Calculated properties

Compound & Symmetry & Case & Functional & Remark & Result \\
\hline
a-SiO$_2$ (4.1 OH/nm²) & - & tris(dimethylamino)silane adsorbed on a full inhibitor layer of (dimethylamino)trimethylsilane (bound by SiMe3(NMe2) + H* → SiC3H9* + C2H7N; 2.8 per nm²), less one molecule per cell,, 1.45 nm² cell & transition-state theory on r2SCAN+rVV10 & not checked against measurements; one patch of a glass that a learned potential made; the slab has a lower form; with estimated vibrations & activation energy of non-dissociative desorption at 250 °C (Arrhenius) 0.59 eV; log10 of the pre-exponential for desorption of the adsorbed molecule without reaction, in s⁻¹, at 250 °C 18.3; log10 k$_{des}$ (k$_{des}$ in s⁻¹) for desorption of the intact molecule at 150 °C 11.3; log10 k$_{des}$ (k$_{des}$ in s⁻¹) for desorption of the intact molecule at 250 °C 12.7 \\
AlH$_2$F on Al/Co-terminated CoAl(110) & - & - & rev-vdW-DF2 & this method missed its lab check & adsorption energy E$_{ads}$ (negative = bound) -3.45 eV; formation energy E$_f$ with respect to solid aluminum and gaseous HF and H$_2$ -3.89 eV \\
breakdown of B2 already adsorbed on mixed aluminum/scandium-terminated Al$_3$Sc(111) into 2 adsorbed boron atoms & - & - & rev-vdW-DF2 & not checked against measurements; the surface itself rearranges; an adsorbed atom has sunk below the surface & energy of reaction with all species adsorbed separately 0.92 eV \\
unmodified (-111) face of monoclinic-phase HfO$_2$ & - & etch step CH3Cl(g) → CH3 (on 1 O) + Cl (on 1 Hf) (CH3Cl breaking its C-Cl bond), 1.31 nm² cell & transition-state theory on ωB97M-V//r2SCAN+rVV10 & not checked against measurements & log10 of the reaction rate per free site (s⁻¹) from the gas at 1 Torr and 250 °C -5.4; log10 of the reaction rate per free site (s⁻¹) from the gas at 1 Torr and 600 °C -2.4; log10 k$_{ads}$→TS (s⁻¹) at 25 °C, adsorbed state as reactant -12.0; log10 k$_{ads}$→TS (s⁻¹) at 250 °C, adsorbed state as reactant -1.4; log10 k$_{ads}$→TS (s⁻¹) at 600 °C, adsorbed state as reactant 4.2 \\
neutral Si–Ge bond hydrolysis in SiH(OH)$_2$–GeH$_3$ (SiGe cluster model) in water & - & 3 further explicit waters, in pure water, associative path & B3LYP-D4/C-PCM & this method missed its lab check; a lower path may exist; ωB97M-V's barriers for Ge and SiGe are far above those from measured etch rates & ΔG(lower → upper point) at T = 25 °C using the barrier-determining pair from ωB97M-V 84.8 kJ mol⁻¹ \\
an isolated pair of neutral In and Xe atoms & - & lowest electronic state found, spin-unrestricted & scalar-relativistic r2SCAN & spin-contaminated, so the true ground state's may differ & number of spin-up minus spin-down electrons with the atoms 0.6 Å apart 1 \\
one silver atom incorporated on the silicon sublattice of CoSi at 3.0 Å below the Co/Si-terminated (100) face & - & - & RPBE on rescaled rev-vdW-DF2 geometries & the same calculation in rev-vdW-DF2 missed its lab check on pure metals; the clean slab may be magnetic & Ag-for-Si substitution energy vs. solid silver and silicon 3.06 eV \\
gas-phase ion-pair formation e⁻ + Zr(OMe)2 → Zr(OMe)⁺ + OCH3⁻ + e⁻ & - & - & B2GP-PLYP-D3(BJ)//ωB97X-D3(BJ) & not checked against measurements; a ground state's spin is unsure & thermochemical threshold at 0 K 9.37 eV \\
cubic SrTiO$_3$ & #221 & Ga$_{Sr}$ & DD-RSH-CAM & this method missed its lab check & (1+/1-) charge transition level above the VBM 3.53 eV; (1+/1-) charge transition level below the CBM 0.73 eV \\
Ga1 In1 O4 Zn1 & #10 & V$_{In}$, Ga and Zn ordered in rows, charge -2, spin 1/2, on the In site with 6 O at a mean 2.19 Å, about Cs symmetry, nucleus: Ga with 5 O at 1.87 to 2.19 Å, 3.7 Å from the atom with the most spin, mean of 2 alike & DD-PBE0 on HSE06 geometries & - & ⁶⁹Ga quadrupole coupling constant 10.5 MHz; site spin magnetisation (Voronoi-cell integration) -0.001 electrons \\
hafnium-doped rocksalt GaN, dopant site fraction 12.5%, compensating cation-vacancy site fraction 4.17% & - & stress-free, one quasi-random Ga40Hf6N48 cell & r2SCAN+rVV10 & - & average Bader charge of Hf 2.45 e; average Bader charge of Ga 1.73 e; average Bader charge of N -1.75 e \\
the gas-phase dissociative ionization e⁻ + iPrOH → iPr + OH⁺ + 2 e⁻ & - & parent molecule: isopropanol & B2GP-PLYP-D3(BJ)//ωB97X-D3(BJ) & this method's mean absolute error is over its lab check's limit & thermochemical threshold at 0 K 16.85 eV \\
a shorted capacitor of tetragonal (P4mm) KNbO3 (001) between TiN(001) electrodes & - & 17 cation planes thick, ending in KO, rock-salt TiN strained to fit the film, abrupt single-domain model, polarity named as it started, planes counted from the interface that the polarization points away from & r2SCAN+rVV10 & not checked against measurements; the electrode is strained by up to 6.0%; the film lost most of its polarization as it relaxed & average cation Bader charge in cation layer 13 0.83 e; average cation Bader charge in cation layer 14 2.81 e; average cation Bader charge in cation layer 15 0.83 e; average cation Bader charge in cation layer 16 2.77 e; average cation Bader charge in cation layer 17 0.80 e \\
the aqueous cleavage of the Si-O bond of Si(OH)2-O in the ring Si(OH)2O(Si(OH)2O)2 (a cluster model of strained SiO2) by acid hydrolysis with H3O⁺ & - & 3 further explicit waters, etchant at 1 mol/L, associative path & PBE0-D3(BJ)/SMD//B3LYP-D4 & this method missed its lab check; probably too high, as the hydronium must stay beside the bond & effective activation Gibbs energy at 25 °C (maximum rise above the lowest preceding minimum, reactants included) 91.4 kJ mol⁻¹; log10 of the per-bond transition state theory rate in s⁻¹ at 25 °C in 1 M etchant -3.2 \\
N vacancy near the amorphous Al$_2$O$_3$/amorphous Si$_3$N$_4$ interface & - & 0.2 Å into the amorphous Si3N4 from interface 2, at a site bonded to 2 Al + 2 Si & HSE06 & one site in one model; a metastable level; this method missed its lab check & thermodynamic charge-state transition energy (+1/0) measured from the valence band top of amorphous Si$_3$N$_4$ 1.65 eV; (+1/0) charge transition level below the CBM of amorphous Si$_3$N$_4$ 2.80 eV; thermodynamic charge-state transition energy (+1/0) measured from the valence band top of amorphous Al$_2$O$_3$ 3.79 eV; (+1/0) charge transition level below the CBM of amorphous Al$_2$O$_3$ 1.65 eV \\
F on O's site in amorphous Ga-Zn oxide (Ga:Zn = 2:1) & - & at an O site originally bonded to Ga at 1.84 Å, Ga at 1.86 Å, Ga at 1.87 Å, Fermi level at the conduction band minimum, against ½F2 and ½O2 & r2SCAN & a learned potential made the glass; not checked against measurements; one site in one model; the ion has left its site, so it's more like an interstitial near a neutral vacancy & defect formation energy, q = -1 0.97 eV \\